Simulation summary

We ran rev-vdW-DF2 on the splitting of surface-bound SiI2 into adsorbed SiI and one iodine adatom on the silicon-terminated (111) face of C54-structure TiSi2 precovered with 17.6 extra silicon atoms per square nanometer (surface cell area 1.36 nm²) (remark: this method missed its lab check on clean surfaces' barriers; the surface itself rearranges; the layer rearranges into a lower form than its reference; the layer has a lower arrangement that the search missed; the search may have missed a lower arrangement of the layer) and found that its transition-state energy relative to the adsorbed reactant is 0.50 eV and its reverse Ea relative to isolated adsorbed products is 1.01 eV.
We ran RPBE//rev-vdW-DF2 on the fragmentation CH3NCH(a) → CH3N(a) + CH(a) on (210)-oriented TiSi with silicon termination (axis convention b < c < a) and found that its transition-state energy relative to the adsorbed reactant is 0.94 eV.